Simulation summary

We ran r2SCAN meta-GGA on a chemically disordered alloy of Cu2Hg0.5Mn0.5SnS4 (I-42m) and found that its ⟨d_NN(Hg–S)⟩ is 2.56 angstrom and its ⟨d_NN(Mn–S)⟩ is 2.42 angstrom.

We ran r2SCAN+U on a chemically disordered alloy of Ta2V0.5Mg0.5O6 (P42/mnm) and found that its ⟨d_NN(V–O)⟩ is 2.12 angstrom and its ⟨d_NN(Mg–O)⟩ is 2.10 angstrom.

We ran r2SCAN meta-GGA on a chemically disordered alloy of ZnGe0.875Sn0.125P2 (I-42d) and found that its ⟨d_NN(Sn–P)⟩ is 2.49 angstrom and its ⟨d_NN(Ge–P)⟩ is 2.34 angstrom.

When a chemically disordered alloy of Mg0.631Ca0.369O (Fm-3m) is calculated with r2SCAN meta-GGA, the ⟨d_NN(Ca–O)⟩ is 2.30 angstrom and the ⟨d_NN(Mg–O)⟩ is 2.18 angstrom.

When a random alloy of La0.75Mg0.25CoGe (P4/nmm) is calculated with r2SCAN meta-GGA, the ⟨d_NN(La–Co)⟩ is 3.01 angstrom, the ⟨d_NN(La–Ge)⟩ is 3.20 angstrom, the ⟨d_NN(Mg–Co)⟩ is 2.74 angstrom and the ⟨d_NN(Mg–Ge)⟩ is 3.14 angstrom.

When a chemically disordered alloy of Sr0.2Ba1.8CuO3 (Immm) is calculated with r2SCAN meta-GGA, the ⟨d_NN(Ba–O)⟩ is 2.75 angstrom and the ⟨d_NN(Sr–O)⟩ is 2.67 angstrom.

When a chemically disordered alloy of LaCo0.5V0.5O3 (Pnma) is calculated with r2SCAN+U, the ⟨d_NN(V–O)⟩ is 1.95 angstrom and the ⟨d_NN(Co–O)⟩ is 2.08 angstrom.

We ran r2SCAN+U on a chemically disordered alloy of GdMn0.5Ti0.5O3 (Pnma) and found that its ⟨d_NN(Ti–O)⟩ is 1.99 angstrom and its ⟨d_NN(Mn–O)⟩ is 2.15 angstrom.

When a random alloy of Ba2VAsO7 (P-1) is calculated with r2SCAN meta-GGA, the ⟨d_NN(V–O)⟩ is 1.72 angstrom and the ⟨d_NN(As–O)⟩ is 1.70 angstrom.

We ran r2SCAN+rVV10 on a chemically disordered alloy of La0.5In0.5Te (Fm-3m) and found that its ⟨d_NN(In–Te)⟩ is 3.37 angstrom and its ⟨d_NN(La–Te)⟩ is 3.24 angstrom.

We ran r2SCAN+rVV10 on a random alloy of GaTe0.636S0.364 (P63/mmc) and found that its ⟨d_NN(Ga–Te)⟩ is 2.65 angstrom and its ⟨d_NN(Ga–S)⟩ is 2.37 angstrom.

We ran r2SCAN meta-GGA on a chemically disordered alloy of Sc0.75Ga1.25O3 (C2/m) and found that its ⟨d_NN(Ga–O)⟩ is 1.96 angstrom and its ⟨d_NN(Sc–O)⟩ is 2.07 angstrom.

When a chemically disordered alloy of V0.125Ga0.875N (P63mc) is calculated with r2SCAN meta-GGA, the ⟨d_NN(Ga–N)⟩ is 1.95 angstrom and the ⟨d_NN(V–N)⟩ is 1.98 angstrom.

We ran r2SCAN+U on a chemically disordered alloy of Sr6YMn0.5Sc0.5(BO3)6 (P-1) and found that its ⟨d_NN(Mn–O)⟩ is 2.04 angstrom and its ⟨d_NN(Sc–O)⟩ is 2.09 angstrom.

When a random alloy of CdSn0.1Ge0.9As2 (I-42d) is calculated with r2SCAN+rVV10, the ⟨d_NN(Sn–As)⟩ is 2.59 angstrom and the ⟨d_NN(Ge–As)⟩ is 2.44 angstrom.

We ran r2SCAN meta-GGA on a chemically disordered alloy of Zn0.75Mn0.25Pd (P4/mmm) and found that its average NN distance d(Mn–Mn) is 2.83 angstrom, its ⟨d_NN(Mn–Zn)⟩ is 2.89 angstrom, its ⟨d_NN(Mn–Pd)⟩ is 2.68 angstrom, its average NN distance d(Zn–Zn) is 2.90 angstrom and its ⟨d_NN(Zn–Pd)⟩ is 2.65 angstrom.

We ran r2SCAN meta-GGA on a random alloy of CuAlS0.75Se1.25 (I-42d) and found that its ⟨d_NN(Cu–S)⟩ is 2.30 angstrom, its ⟨d_NN(Cu–Se)⟩ is 2.43 angstrom, its ⟨d_NN(Al–S)⟩ is 2.28 angstrom and its ⟨d_NN(Al–Se)⟩ is 2.39 angstrom.

We ran r2SCAN+U on a random alloy of LaTi0.75Y0.25O3 (Pnma) and found that its ⟨d_NN(Ti–O)⟩ is 2.07 angstrom and its ⟨d_NN(Y–O)⟩ is 2.22 angstrom.

We ran r2SCAN+U on a chemically disordered alloy of ZnAl0.5V1.5O4 (I41/a) and found that its ⟨d_NN(V–O)⟩ is 2.02 angstrom and its ⟨d_NN(Al–O)⟩ is 1.92 angstrom.

We ran r2SCAN+rVV10 on a chemically disordered alloy of Mg0.75Cd0.25Se (P63mc) and found that its ⟨d_NN(Cd–Se)⟩ is 2.64 angstrom and its ⟨d_NN(Mg–Se)⟩ is 2.57 angstrom.

When a chemically disordered alloy of Ce0.75Ca0.25Rh2 (Fd-3m) is calculated with r2SCAN meta-GGA, the average NN distance d(Ca–Ca) is 3.17 angstrom, the ⟨d_NN(Ca–Ce)⟩ is 3.26 angstrom, the ⟨d_NN(Ca–Rh)⟩ is 3.14 angstrom, the average NN distance d(Ce–Ce) is 3.28 angstrom and the ⟨d_NN(Ce–Rh)⟩ is 3.12 angstrom.

When a chemically disordered alloy of In0.25Fe0.75PO4 (Cmcm) is calculated with r2SCAN+U, the ⟨d_NN(Fe–O)⟩ is 2.05 angstrom and the ⟨d_NN(In–O)⟩ is 2.15 angstrom.

When a chemically disordered alloy of Ba2LaRu0.25Bi0.75O6 (P-1) is calculated with r2SCAN meta-GGA, the ⟨d_NN(Ru–O)⟩ is 1.98 angstrom and the ⟨d_NN(Bi–O)⟩ is 2.11 angstrom.

When a chemically disordered alloy of ZrO0.128S1.872 (P-3m1) is calculated with r2SCAN+rVV10, the ⟨d_NN(Zr–S)⟩ is 2.57 angstrom and the ⟨d_NN(Zr–O)⟩ is 2.12 angstrom.

We ran r2SCAN meta-GGA on a chemically disordered alloy of CoRhMnGe (Fm-3m) and found that its ⟨d_NN(Co–Mn)⟩ is 2.52 angstrom, its ⟨d_NN(Co–Ge)⟩ is 2.52 angstrom, its ⟨d_NN(Rh–Mn)⟩ is 2.58 angstrom and its ⟨d_NN(Rh–Ge)⟩ is 2.57 angstrom.

When a chemically disordered alloy of AgSc0.767Al0.233O2 (R-3m) is calculated with r2SCAN meta-GGA, the ⟨d_NN(Al–O)⟩ is 1.95 angstrom and the ⟨d_NN(Sc–O)⟩ is 2.11 angstrom.

When a chemically disordered alloy of Bi0.5Ca1.5Ru2O7 (Fd-3m) is calculated with r2SCAN meta-GGA, the ⟨d_NN(Ca–O)⟩ is 2.21 angstrom and the ⟨d_NN(Bi–O)⟩ is 2.21 angstrom.

When a chemically disordered alloy of Mn0.75Ti0.25B2 (P6/mmm) is calculated with r2SCAN meta-GGA, the ⟨d_NN(Ti–B)⟩ is 2.34 angstrom and the ⟨d_NN(Mn–B)⟩ is 2.32 angstrom.

We ran r2SCAN meta-GGA on a chemically disordered alloy of Ca0.35Ba0.65MoO4 (I41/a) and found that its ⟨d_NN(Ba–O)⟩ is 2.73 angstrom and its ⟨d_NN(Ca–O)⟩ is 2.54 angstrom.

We ran r2SCAN+U on a chemically disordered alloy of Al0.5Fe0.5F3 (R-3c) and found that its ⟨d_NN(Fe–F)⟩ is 1.93 angstrom and its ⟨d_NN(Al–F)⟩ is 1.81 angstrom.

When a random alloy of Al0.5Ir0.5F3 (R-3c) is calculated with r2SCAN meta-GGA, the ⟨d_NN(Al–F)⟩ is 1.82 angstrom and the ⟨d_NN(Ir–F)⟩ is 2.00 angstrom.

When a random alloy of V0.733Ni0.267B (Cmcm) is calculated with r2SCAN meta-GGA, the ⟨d_NN(V–B)⟩ is 2.23 angstrom and the ⟨d_NN(Ni–B)⟩ is 2.21 angstrom.